Simulation summary

r2SCAN+rVV10 predicts that the band of the torsion of OH bonded to Si (mixed with the bend of OH bonded to Hf; one mode per cell) at the reacting site after the step O-Hf(C5H5)(NMe2)(OH)* + H2O → O-Hf(C5H5)(OH)2* + HNMe2 (earlier: HfCp(NMe2)3 binds at O-H and loses NMe2 as HNMe2, then H2O replaces the grafted group's NMe2 with OH, releasing HNMe2) on hydroxylated (101) face of α-cristobalite SiO<sub>2</sub> with 4.9 OH nm⁻² present as single silanols (simulation cell of 1.6 nm²) (remark: the product may have lower forms) has an assigned motion's contribution to the vibrational band of 52 %.
DFT-HSE06 predicts that N_O defect near the interface between amorphous Al<sub>2</sub>O<sub>3</sub> and the amorphous InGaZnO<sub>4</sub> beneath it (a-InGaZnO<sub>4</sub> side, 1.8 Å from interface 2, local coordination 2 In + 2 Zn) (remark: one site in one model; one charge is only metastable; the glass itself may hold the carrier; includes a wider rearrangement of the stack; not converged with the cell's size; an unsure charge correction; this method missed its lab check) has a defect level (+4/+3) above E<sub>V</sub> of a-InGaZnO<sub>4</sub> of 2.70 eV, a CTL (+4/+3) depth below the a-InGaZnO<sub>4</sub> CBM of -0.08 eV, a defect level (+4/+3) above E<sub>V</sub> of a-Al<sub>2</sub>O<sub>3</sub> of 2.59 eV, a CTL (+4/+3) depth below the a-Al<sub>2</sub>O<sub>3</sub> CBM of 2.85 eV, a defect level (+3/+2) above E<sub>V</sub> of a-InGaZnO<sub>4</sub> of 3.21 eV and a CTL (+3/+2) depth below the a-InGaZnO<sub>4</sub> CBM of -0.58 eV.
HSE06 ΔSCF gives an O atom (bonded to 1 H at 0.97 Å and 2 Al at 1.79 to 1.85 Å; bonded to the added H; 3.8 Å into the amorphous Al2O3 from the interface) at an O vacancy with added H (charge +3; 4.7 Å into the amorphous Al2O3 from the interface) in a stack of a-Al<sub>2</sub>O<sub>3</sub>/a-In<sub>3</sub>GaZn<sub>2</sub>O<sub>8</sub> stack (remark: atoms' shifts narrowly missed their lab check; one small model of the interface; includes a wider rearrangement of the stack; atoms move off their sites; the passivant doesn't stay bonded at the defect) an O 1s core-level shift with respect to the mean binding energy in the interior of a-Al<sub>2</sub>O<sub>3</sub> without the defect of 2.51 eV.
DFT-PBEsol gives Bi substituting for Au at the Σ7 (321)[-111] symmetric tilt grain boundary in fcc Au (one Bi atom per 0.32 nm² of boundary, pulled along its normal at 0 K with the lateral lattice held, 44-site bicrystal 5.1 Å across at its narrowest with boundaries 12 Å apart) (remark: not checked against measurements; a rearranged structure's, as its atoms slid first; usually a few % past an instability) a theoretical strength σ<sub>th</sub> (maximum normal stress in tension) of 10.0 GPa.